DFT results

Task: estimate the DFT-PBEsol result for Al substituting for Sn in SnSi6C [P1] (1 in 4).
Answer: unit-cell edge length a 3.550 Å, unit-cell parameter b 6.388 Å, lattice constant c 6.688 Å, average bond length at the dopant site (4 nearest neighbors) 2.511 Å and relative variation of the volume per atom -1.922 %